Calculated properties

DFT (r2SCAN) run on Y6In2N in Fm-3m finished: rate of change of the top mode's frequency with pressure = 10.2 cm-1/GPa, γ_i of the highest-frequency mode = 1.67, minimum Grüneisen coefficient of vibrational modes with wavenumbers of at least 50 cm-1 = 0.7, K = 62 GPa